* Ag2MnGeTe4 in I-4: r²SCAN calculated density 5.65 g cm⁻³, energy relative to competing phases -3 meV atom⁻¹, cohesion energy 2.96 eV atom⁻¹
* Ba3Er2O5Te in P4/mmm, #123: r²SCAN (remark: 4f moments left out) net spin moment 0.0 μ_B/atom
* HfZrOs2 in Fm-3m, #225: r²SCAN calculated density 15.60 g cm⁻³, energy relative to competing phases 2 meV atom⁻¹, cohesion energy 7.77 eV atom⁻¹, Fermi-level density of states 0.14 per eV per atom
* β-tin monosulfide in Cmcm, #63, scheme: MBD-FI, parts: layers: HSE06+TS (on r2SCAN+rVV10's structures) exfoliation energy from HSE06 with the Tkatchenko–Scheffler correction 30.8 meV/Å²